InGaZnO₄ (amorphous, low density, 5.53 g/cm³), In atom (neighbours O at 2.03, 2.09, 2.21 and 2.22 Å; nearest metal In at 3.04 Å; 2.26 Å from the defect) at an O vacancy (charge +1; the missing O was bonded to 4 In; nearest metals In at 2.2 Å, In at 2.3 Å, In at 2.5 Å, In at 2.5 Å and Ga at 3.5 Å) by DFT-r2SCAN (remark: not checked against measurements; a learned potential made the glass; this method's Ga and In couplings were 30 to 70% too small in two measured radicals; the isotropic part lacks core polarization; this form is never the stable one in HSE06) → A_iso(¹¹⁵In) 1515 MHz, weakest principal hyperfine coupling to the indium-115 nucleus 1467 MHz, ¹¹⁵In HFCC (intermediate-magnitude principal component) 1473 MHz, principal ¹¹⁵In hyperfine coupling constant of greatest magnitude 1605 MHz
amorphous indium gallium zinc oxide with an atomic ratio of In:Ga:Zn = 2:1:2, In atom (neighbours O at 2.12, 2.15, 2.17, 2.20 and 2.24 Å; nearest metal Ga at 2.96 Å; 2.19 Å from the defect) at an O vacancy (charge +1; the missing O was bonded to 2 In and 2 Zn; nearest metals Zn at 1.8 Å, Zn at 1.9 Å, In at 2.2 Å, In at 2.6 Å and Ga at 3.3 Å) by DFT-r2SCAN (remark: not checked against measurements; a learned potential made the glass; it may ionize in a larger cell; this method's Ga and In couplings were 30 to 70% too small in two measured radicals; the isotropic part lacks core polarization; this form is never the stable one in HSE06) → A_iso(¹¹⁵In) 280 MHz, weakest principal hyperfine coupling to the indium-115 nucleus 263 MHz, ¹¹⁵In HFCC (intermediate-magnitude principal component) 266 MHz, principal ¹¹⁵In hyperfine coupling constant of greatest magnitude 310 MHz
amorphous indium gallium zinc oxide with an atomic ratio of In:Ga:Zn = 2:1:3, In atom (neighbours O at 2.10, 2.11, 2.12, 2.16 and 2.22 Å; nearest metal Ga at 3.08 Å; 2.45 Å from the defect) at an O vacancy (charge +1; the missing O was bonded to 2 In, 1 Ga and 1 Zn; nearest metals Ga at 1.8 Å, In at 2.3 Å, In at 2.4 Å, Zn at 2.5 Å and Ga at 3.2 Å) by DFT-r2SCAN (remark: not checked against measurements; a learned potential made the glass; it may ionize in a larger cell; this method's Ga and In couplings were 30 to 70% too small in two measured radicals; the isotropic part lacks core polarization; this form is never the stable one in HSE06) → A_iso(¹¹⁵In) 267 MHz, weakest principal hyperfine coupling to the indium-115 nucleus 257 MHz, ¹¹⁵In HFCC (intermediate-magnitude principal component) 258 MHz, principal ¹¹⁵In hyperfine coupling constant of greatest magnitude 286 MHz
amorphous ternary oxide containing indium and gallium in a mole ratio of 1 to 2, In atom (neighbours O at 2.05, 2.11, 2.13, 2.13, 2.16 and 2.39 Å; nearest metal Ga at 3.10 Å; 4.7 Å from the defect) at an O vacancy holding one H (charge 0; as H on metal; the missing O was bonded to 2 In and 1 Ga; nearest metals Ga at 1.8 Å, In at 2.2 Å, In at 2.3 Å, Ga at 3.0 Å and Ga at 3.4 Å) by LAK on r2SCAN geometries (remark: not checked against measurements; a learned potential made the glass; the isotropic part lacks core polarization; this form is never the stable one in HSE06) → A_iso(¹¹⁵In) 48.4 MHz, weakest principal hyperfine coupling to the indium-115 nucleus 45.9 MHz, ¹¹⁵In HFCC (intermediate-magnitude principal component) 46.2 MHz, principal ¹¹⁵In hyperfine coupling constant of greatest magnitude 53.1 MHz